Computed values

Formula, Symmetry, Case, Functional, Remark, Substitution energy E_sub [eV]
tetragonal barium zirconium ruthenium oxide (Ba₂ZrRuO₆), I4/mmm, "H_{O} center, 1 out of 18", HSE, -, 2.72
monoclinic Sr-Pd-Zn compound Sr₂PdZn₅, P2₁/m, "Ga_{Zn} center (3-fold site), 1 out of 20", optB88-vdW, doubtful: it includes the strain energy of another functional's geometry, -0.22
spinel Ni₂GeO₄, -, "Zr_{Ni} center, 1 out of 8", r²SCAN, doubtful, -2.62
triclinic magnesium bismuth oxide (MgBi₄O₈), P1, "As_{Bi} center (site 3 of 4), 1 out of 8", LDA, doubtful: it includes the strain energy of another functional's geometry, -1.78
tetragonal CdZn₃S₂Te₂, P4̄m2, "Cl_{S} center, 1 out of 8", PET-OMAD-S (machine-learned potential), -, 0.38
wurtzite-derived ZnSiN₂, -, "vanadium-on-silicon substitution, 1 out of 8", r²SCAN, -, 1.57
Ba5Ge2Bi, Fmmm, "Si substituting for Ge, 1 in 8", PET-OMat-S (machine-learned potential), -, 0.49
monoclinic Sb₂AsS₂, C2/m, "Fe_{Sb} center (3-fold site), 1 out of 12", MACE-MPA-0+D3(BJ) (machine-learned potential), -, 1.24
tetragonal Sr-Mg-In compound Sr₂MgIn₂, P4/mbm, "Zn_{In} center, 1 out of 12", GGA-PBEsol, doubtful, 0.59
monoclinic Li₂GeZrSe₄, P2/m, "P_{Se} center (next to 1 Ge, 3 Li and 2 Zr), 1 out of 16", vdW-DF3-opt2, doubtful: it includes the strain energy of another functional's geometry, 1.35
chalcopyrite AgInTe₂, -, "Pt_{In} center, 1 out of 8", GGA-PBEsol, -, 1.37
orthorhombic magnesium boride (MgB₄), Pnma, "Be_{Mg} center, 1 out of 8", TM, doubtful: it includes the strain energy of another functional's geometry, 1.62
trigonal SnPtS₂Te₂, P3m1, "Cl_{S} center (site 1 of 2), 1 out of 8", PET-MAD-S 1.6 (machine-learned potential), doubtful: it includes the strain energy of another functional's geometry, -0.26
MoSi2-type Cr₂Al, -, "Hf_{Cr} center, 1 out of 18", GGA-PBEsol, -, 1.30
φ-AgIn₂, I4/mcm, "Fe_{Ag} center, 1 out of 8", GGA-PBEsol, -, 0.88
tetragonal cobalt hafnium silicide (Co₂HfSi₂), I4/mmm, "Ge_{Co} center, 1 out of 10", HSE, -, 2.63
monoclinic Cu₂CdGeSe₂Te₂, C2, "Fe_{Ge} center, 1 out of 4", r²SCAN+rVV10, -, 0.33
orthorhombic La-Pd-Zn-Al compound La₂Pd₄ZnAl₃, C222, "Tl_{Al} center (4-fold site), 1 out of 9", r²SCAN+SOC, doubtful: it includes the strain energy of another functional's geometry, 0.66
monoclinic potassium sodium copper arsenide (KNaCuAs), P2₁/m, "Zn_{Cu} center, 1 out of 8", GGA-PBEsol, -, 0.39
monoclinic TlCuPSe₃, P2₁/c, "In_{Tl} center, 1 out of 8", r²SCAN+rVV10, -, 0.38
monoclinic beryllium arsenide (BeAs₂), C2/c, "P_{As} center (site 2 of 5), 1 out of 16", GGA-PBEsol, -, -0.16
monoclinic calcium titanium fluoride (CaTiF₆), C2/m, "Lu_{Ca} center, 1 out of 4", MACE-MPA-0 (machine-learned potential), -, -1.65
Y8CTe3S3, R-3m, "Se substituting for S, 1 in 6", HSE, -, 0.54
rhombohedral InGeTe, R3̄m, "Pb_{In} center, 1 out of 8", vdW-DF2, -, 0.66